{"formula": "Sr4CuAg3Zn2", "sg": "Cm", "xc": "BEEF-vdW", "density of states within about 0.4 eV of the Fermi energy [states/eV per atom]": 0.554, "mixing enthalpy with respect to Immm Sr₂Cu₂Zn and Immm Sr₂Ag₂Zn [meV per atom]": 3.940}
{"formula": "Ge7Si9", "sg": "Cm", "case": "neutral Si vacancy (site 7 of 9), 48-atom cell, Ge-rich", "xc": "r2SCAN", "remark": "doubtful", "formation enthalpy [eV]": 3.85}